First-principles data

At the r2SCAN+rVV10 level, ordered Mg0.25Hg0.75Te (#215) shows a splitting of the top two valence bands of 0.00 eV.